Within DFT (PBEsol), Ir8Ni (I4/mmm, No. 139) is found to have a volume of 13.8 Å³/atom.
Within DFT (r2SCAN), MoCoGaC (P-3m1) is found to have a volume of 11.7 Å³/atom.